Computed values

We ran r2SCAN+rVV10 on B₂H₆ on fluorinated monoclinic HfO₂(1̄11) with 18.3 F/nm² (coverage 0.76 per nm², intact) (remark: not checked against measurements; the surface is metastable, as it has a lower form) and found that its adsorption energy E_ads (negative = exothermic) is -0.38 eV. We ran PBE0-D3(BJ)//ωB97X-D3(BJ) on the gas-phase dissociation Mo(tBu)F5 → Mo(tBu)F4 + F (remark: not checked against measurements) and found that its D_0 is 3.23 eV. When the reaction BCl3(g) → BCl2* + Cl* (dissociative adsorption) at neighbouring atoms of two dimers in one row (bare Si and bare Si) on Si(001)-(2×1):H surface, apart from the reacting sites (2.36 nm² cell) is calculated with HSE06-D3(BJ)//r2SCAN+rVV10 (remark: not checked against measurements), the reaction energy from separated reactants to product is -2.70 eV. We ran PBEsol ΔSCF on r2SCAN+rVV10 geometries on an N atom (bonded to 3 C; one of 2 alike) of gaseous 1,3-dimethylimidazol-2-ylidene (IMe) (isolated molecule) and found that its N 1s binding energy (referenced to the vacuum level, calibrated to one measured line) is 405.96 eV and its N 1s XPS peak shift in binding energy, referenced to N with 3 bonded H neighbours in NH₃ vapour is 0.44 eV. We ran CCSD(T)//ωB97X-D3(BJ) on gas-phase negative ion formation via e⁻ + AsCl₂Br → AsClBr + Cl⁻ (remark: not checked against measurements) and found that its thermochemical threshold at 0 K is -0.44 eV. We ran PBEsol ΔSCF on r2SCAN+rVV10 geometries on an O atom (in C5H7O2; bonded to C, and to Mg of the surface; accepting an H bond from O; one of 2 alike) of reacted acetylacetone (enol) (split into C5H7O2 (on Mg) and H (on O)) on bare MgO(100) (coverage 0.71 per nm²) (remark: not checked against measurements; other products may be lower) and found that its O 1s BE shift (ref. C-bonded O in Hacac gas) is -1.76 eV. When a Ga atom (bonded to 4 O at 1.80 to 1.89 Å) in InGaZnO₄ (amorphous, low density, 5.24 g/cm³) (defect-free, quenched sample 6) is calculated with LAK on r2SCAN geometries (remark: such values missed their lab check; a learned potential made the glass; the sign means little, as η is near 1), the ⁷¹Ga C_Q is 14.5 MHz. We ran r2SCAN+rVV10 on the reaction Hthd → thd* + H* (by O-H scission; Hthd = 2,2,6,6-tetramethyl-3,5-heptanedione (enol)) on clean (111) facet of Cu (1.48 nm² cell) and found that its Bader atomic charge of the H atom taking part in the reaction, at the transition state is 0.13 e.